According to OFR2, a neutral Ni-on-Cu antisite (14-fold site) in YNi4Cu8 (space group C2/m) (26-atom cell) has a density of states within about 0.4 eV of the Fermi level of 0.677 states/eV per atom. According to optPBE-vdW, In substituting for Ca in double perovskite Ca$_{2}$CoTeO$_{6}$ (sublattice concentration 1/8) has a net spin moment of the cell of 11 μB and a largest spin moment on one atom of 2.440 μB. At the PBEsol level, Pt substituting for Pd (8-fold site) in MgY2Pd3Al4 (space group P-4m2) (1 in 12) shows a substitution energy of -0.58 eV. At the r²SCAN level, Ta$_{5}$Ni$_{4}$P$_{4}$ (space group P$\bar{1}$) shows a density of states within about 0.4 eV of the Fermi level of 0.375 states/eV per atom. At the PBEsol level, Cd7S5Se2 (space group I-4m2) shows a calculated widest gap near the Fermi level of 0.784 eV and a calculated gap between filled and empty levels of 0.784 eV. According to r²SCAN, the (010) Au$_{2}$GaSn$_{2}$ surface (space group Cmc2$_{1}$) (19.4 Å thin film) has a work function of 4.32 eV. At the PBEsol level, Si substituting for Ge in Ti$_{5}$GeSb$_{2}$ (space group C2/c) (sublattice concentration 1/4) shows a density of states within about 0.4 eV of the Fermi level of 0.871 states/eV per atom. According to HSE06, Ge$_{3}$Ga$_{2}$Si$_{31}$ (space group Cm) (dopants on nearby sites) has a calculated widest gap near the Fermi level of 0.358 eV and a calculated gap between filled and empty levels of 0.000 eV. According to r²SCAN, the (100) surface of KAg3Te2 (space group C2/m) (15.7 Å film) has a mean distance to the nearest neighbour of 2.913 Å, a distance between the film's outermost nuclei of 14.57 Å and a shortest distance between two atoms of 2.671 Å. At the r²SCAN level, neutral interstitial Cl in Na$_{2}$ScTlCl$_{6}$ (space group R3) (cell size N$_{atoms}$ = 40) shows a net spin moment of the cell of 1 μB and a largest spin moment on one atom of 0.264 μB. At the PBEsol level, Ga substituting for Si (site 2 of 2) in Pd$_{2}$Si (space group P31m) (sublattice concentration 1/9) shows a density of states within about 0.4 eV of the Fermi level of 0.256 states/eV per atom. According to LDA, CdPbO3 (space group R-3) (remark: doubtful: it includes the strain energy of another functional's geometry) has a formation energy of -1.23 eV per atom. At the HSE06+D3(BJ) level, Se substituting for Te (site 5 of 5) in HfTi$_{4}$Te$_{10}$ (space group P$\bar{3}$m1) (sublattice concentration 1/30) shows a density of states within about 0.4 eV of the Fermi level of 0.316 states/eV per atom. According to HSE06, Ba substituting for K in KTe$_{3}$O$_{6}$F (space group R$\bar{3}$) (sublattice concentration 1/4) (remark: doubtful: it includes the strain energy of another functional's geometry) has a substitution energy of -0.43 eV. At the PBEsol level, the (110) YPd$_{2}$Sn surface (space group Fm$\bar{3}$m) (9.5 Å thin film) shows a surface energy of 1.13 J/m². According to r²SCAN, the (11$\bar{2}$0) Hg$_{2}$ZnSTe$_{2}$ surface (space group P3m1) (4.4 Å thin film) has an electron affinity of 3.70 eV.